Computed values

r2SCAN+rVV10 run on vacuum-separated HfO₂ (010) slab containing 6 cation planes and constructed from the nonpolar orthorhombic structure (space group Pbcn), indexed with a = 4.9 Å, b = 5.7 Å, c = 5.2 Å, coverage of 1 H₂O per 25 Å² on each surface (remark: the same calculation in HSE06 missed its lab check; it may have no barrier to the lower form; sensitive to the arrangement of H; only metastable; the k-mesh can miss a band edge) finished: mean bulk-based ionization potential (IP) of the top and bottom surfaces = 7.26 eV